Calculated properties

Within MACE-MPA-0+D3(BJ) (machine-learned potential), ordered KCaP0.5As0.5 (P4mm) is found to have a Hill-averaged shear modulus G_H of 11.98 GPa, an E_Hill of 31.58 GPa, an elastic constant C11 of 50.59 GPa, an elastic constant C12 of 12.44 GPa, an elastic constant C13 of 22.11 GPa and an elastic constant C33 of 46.68 GPa.